DFT results

Within r2SCAN, Y3Ni2MnAl3 (P-62m) is found to have a computed band gap of 0.0 eV.